Simulation summary

Task: estimate the r2SCAN on HSE06 geometries result for nitrogen incorporated on the oxygen sublattice next to magnesium incorporated on the aluminum sublattice in corundum (Al2O3) (charge 0, spin 1, about C1 symmetry, nucleus: O with 4 Al at 1.86 to 1.99 Å, 2.58 Å from the atom with the most spin) (remark: in a test radical the isotropic part was over 25% off the all-electron value).
Answer: ¹⁷O isotropic hyperfine coupling constant -7.45 MHz and A_dip(¹⁷O) (A∥ = A_iso + 2A_dip) -5.65 MHz

Q: What does r2SCAN on HSE06 geometries give for fluorine at an interstitial site next to niobium incorporated on the hafnium sublattice in monoclinic HfO2 (space group P21/c, No. 14) (charge -2, spin 1, about C1 symmetry, nucleus: O with 2 Hf at 2.00 to 2.01 Å and 1 Nb at 2.09 Å, 2.09 Å from the atom with the most spin) (remark: in a test radical the isotropic part was over 25% off the all-electron value)?
A: The ¹⁷O isotropic hyperfine coupling constant is -0.17 MHz and the A_dip(¹⁷O) (A∥ = A_iso + 2A_dip) is 1.18 MHz.